Formula	Space group	Case	Functional	Remark	Result
MFM capacitor of tetragonal (P4mm) KNbO3 (001) with its TiN(001) top and bottom electrodes shorted	-	17 cation planes thick, ending in KO, rock-salt TiN strained to fit the film, started as one domain	r2SCAN+rVV10	not checked against measurements	algebraically smaller principal strain of the electrode made commensurate with the film (compression negative) -6.0 %; principal strain ε_max of the electrode constrained to the film lattice (negative if compressive) -6.0 %
amorphous InGaZnO4 of low density (4.75 g/cm³)	-	Zn atom (neighbours O at 2.00, 2.00, 2.04 and 2.18 Å; H at 1.88 Å; nearest metal In at 3.14 Å; 1.88 Å from the defect) at two interstitial H from a split H2 (charge 0; as one H on metal and a hydroxyl; the metals nearest to either H are Zn at 1.9 Å, In at 1.9 Å, Ga at 2.4 Å, In at 2.5 Å and Zn at 3.2 Å)	LAK ΔSCF on r2SCAN geometries	not checked against measurements; a learned potential made the glass	Zn 2p binding energy relative to the average for zinc in the defect-free film 0.55 eV
cobalt metal (Co)	Fm-3m	free-standing 4 nm thick (111) film, 20 atomic layers, 300 K, current along [1-21]	PBEsol	not checked against measurements; a lower magnetic state may have been missed	ballistic conductance per unit width 65.6 G₀/nm; specific ballistic conductance Gb/A 1.27 ×10¹⁵ S/m²; ballistic conductance per unit area relative to bulk 0.759; electrical conductivity normalized to the bulk value for the same constant relaxation time 0.778; ratio of majority-spin to total ballistic conductance 38 %
CH3OH adsorbed on Rh(111) precovered with 1.3 hfac per nm²	-	1.57 nm² cell, hfac: hexafluoroacetylacetonate	optB88-vdW//rev-vdW-DF2	the same calculation in rev-vdW-DF2 missed its lab check on clean surfaces; the clean surface's cell may differ in width	change in E_ads with respect to the pristine surface (positive = less strongly bound) -0.53 eV
a single Rh adatom on monolayer h-BN	-	-	r2SCAN+rVV10	-	adatom–N bond length (shortest) at the most stable site 2.12 Å; adatom height at the lowest-energy site, relative to the outermost atom of the clean surface 2.00 Å; Bader charge q in the most favorable site 0.12 e; absolute Hirshfeld spin moment of the adatom at its most stable site 0.94 Bohr magnetons
amorphous In-Ga-Zn-O (In:Ga:Zn = 2:1:2)	-	O atom (neighbours Ga at 1.83 Å (which has 4 O), Zn at 1.97 Å (3 O), In at 2.13 Å (4 O); 2.75 Å from the defect) at an O vacancy (charge 0; the missing O was bonded to 2 In and 1 Zn; nearest metals In at 1.7 Å, In at 1.9 Å, Zn at 2.0 Å, Zn at 2.9 Å and Ga at 3.6 Å)	LAK ΔSCF on r2SCAN geometries	not checked against measurements; a learned potential made the glass	O 1s binding energy relative to the average for oxygen in the defect-free film -0.21 eV
titanium(IV) carbide (TiC)	Fm-3m	vacancy-mediated Cd diffusion, on C's site, paired with a vacancy of C	PBEsol on r2SCAN geometries	not checked against measurements; activation energies built on it missed their lab check	migration barrier in all three dimensions 3.10 eV; E_saddle,max (solute hops) − E_min (solute–vacancy pair) 1.99 eV
2H-aluminium nitride	-	(Ca_Al–V_N) defect complex, charge -1, spin 1/2, about C1 symmetry, nucleus: Al with 4 N at 1.89 to 1.91 Å, 3.02 Å from the atom with the most spin	DD-PBE0 on HSE06 geometries	the isotropic part lacks core polarization	isotropic hyperfine parameter a for ²⁷Al 13.8 MHz; b(²⁷Al) = (A∥ − A_iso)/2 1.22 MHz